diamond cubic Si (Fd-3m), Zn on Si's site next to interstitial C, net spin 0 μB at charge 0 and 1 μB at charge -1, in a metastable form at charge 0 by DD-r2SCAN (remark: the same atoms are lower as another defect; such values missed their lab check) → Franck–Condon relaxation energy in charge state 0 after a vertical transition from charge state -1 0.06 eV, Huang–Rhys factor S for relaxation in charge state 0 from the geometry of charge state -1 2.1, energy of the effective phonon mode at charge 0, 1D configuration coordinate for the 0/-1 transition 30 meV, Franck–Condon relaxation energy in charge state -1 after a vertical transition from charge state 0 0.06 eV, Huang–Rhys factor S for relaxation in charge state -1 from the geometry of charge state 0 2.2, energy of the effective phonon mode at charge -1, 1D configuration coordinate for the 0/-1 transition 29 meV